First-principles data

| Formula | Space group | Functional | Remark | Result |
|---|---|---|---|---|
| tetragonal Ba3Sc2Cr2P2O5 | I4/mmm, tetragonal | DFT-r2SCAN | - | D_calc 5.10 g/cc; energy relative to the most stable decomposition products -16 meV per atom; cohesive energy Ec 5.54 eV atom⁻¹; electronic density of states at the Fermi level N(EF) 0.21 per eV per atom |
| rhombohedral LaAcCu2O6 | R32, rhombohedral | r²SCAN+U | - | net magnetic moment μ 0.00 μ_B/atom |
| trigonal Mg5VO6 | P-3m1, trigonal | DFT-r2SCAN | - | shear modulus of elasticity 130 GPa; Young's modulus of elasticity 312 GPa |
| tetragonal SrAu3Al4 | P4/mmm, tetragonal | ab initio molecular dynamics (r²SCAN, at a learned potential's melting point) | with its light atoms made heavier | AIMD mean atomic diffusivity in the liquid at the calculated Tm 1.3 10⁻⁵ cm²/s |